crystal & symmetry & functional & E$_{mix}$ (ref. CdHg$_3$STe$_3$ and CdZn$_3$STe$_3$, both Pmm2) [meV per atom] \\
\hline
Cd$_2$ZnHg$_5$S$_2$Te$_6$ & #8 & DFT (PBEsol) & 1.986 \\